First-principles data

When Cu₄ICl₃ (P-43m) ((111) biaxial strain, ε = -2%) is calculated with r²SCAN, the lowest ω_opt(Γ) (< 0 if imaginary) is 29.79 cm⁻¹.
When PtLaSb (F-43m) is calculated with PET-OMat-S (machine-learned potential), the shear modulus (VRH average) is 30.79 GPa, the Hill Young's modulus EH is 82.55 GPa, the single-crystal elastic constant C11 is 149.4 GPa, the single-crystal elastic constant C12 is 54.78 GPa, the single-crystal elastic constant C44 is 22.94 GPa and the Hill-averaged Poisson ratio is 0.341.
When Cr₂LiO₄ (Fd-3m) is calculated with LDA, the magnetization M is 0.71 Bohr magnetons per atom.
We ran LDA on SnTiSr₂O₆ (I4/m) and found that its formation enthalpy is -3.12 eV atom⁻¹.